First-principles data

La2AlTe (space group P4/mmm) / PET-OMat-S (machine-learned potential) / formation energy from the elements -0.86 eV atom⁻¹
TlZnCsH4 (space group I4mm) / GGA-PBEsol / formation energy from the elements 0.03 eV atom⁻¹
Ti3Nb3Ge2Si (space group P-62m) / PET-OMat-S (machine-learned potential) / formation energy from the elements -0.63 eV atom⁻¹
silver thioaluminate (space group R-3m) / vdW-DF2 / formation energy from the elements -0.91 eV atom⁻¹